Computed values

1. PtAg (No. 187), (112̄0)-oriented surface, 7.0 Å thick film: PBEsol+SOC computed bandgap 0.0 eV
2. BiSbTe₃ (No. 160): PBE+D3(BJ) (remark: doubtful: the gap is so narrow that the bands may be crossed or inverted) computed bandgap 0.1 eV
3. MgO, (001) thin film, t ≈ 8 Å, outermost Mg atoms replaced with Zn: HSE06@PBE computed bandgap 3.1 eV
4. B₂SbAs (No. 115): GW (G0W0@PBEsol) computed bandgap 1.3 eV
5. Li₉Al₄ (No. 2): DFT (LDA) computed bandgap 0.0 eV
6. SnPb₃Se₄ (No. 221): WC computed bandgap 0.0 eV
7. TlGaTe₂ (No. 140): GW (G0W0@PBE) computed bandgap 1.1 eV [measured: band gap 1.2 eV (indirect)]
8. BiSbSTe₂ (No. 160): LDA (VWN) computed bandgap 0.4 eV
9. rock-salt ZnO (Fm-3m): hybrid DFT (HSE06) computed bandgap 2.4 eV [measured: ZnO (adamantine, P63mc): band gap 3.3 eV (300 K)]
10. Sb₂Se₃ (No. 62): PBE0@PBE computed bandgap 1.8 eV [measured: band gap 1.2 eV (orthorhombic, 0 K, approximate)]
11. MgZnNF (No. 187), (112̄0)-oriented surface, 7.0 Å thick film: HSEsol computed bandgap 2.5 eV
12. NbWSi₄ (No. 65), (010)-oriented surface, 8.0 Å thick film: DFT-PBE computed bandgap 0.0 eV
13. ordered Ga₀.₅Al₀.₅N (No. 31), (100)-oriented surface, 4.7 Å thick film: HSE06@PBE computed bandgap 2.9 eV
14. Ni4InSb (P-6m2), (11-20) surface, 6.4 Å film: DFT (LDA) computed bandgap 0.0 eV
15. ordered CsBr₀.₅Cl₀.₅ (No. 225): GW (G0W0@PBE) computed bandgap 7.3 eV
16. ordered In₀.₅Ga₀.₅P₀.₅As₀.₅ (No. 6), (010)-oriented surface, 6.1 Å thick film: DFT-PBE computed bandgap 0.6 eV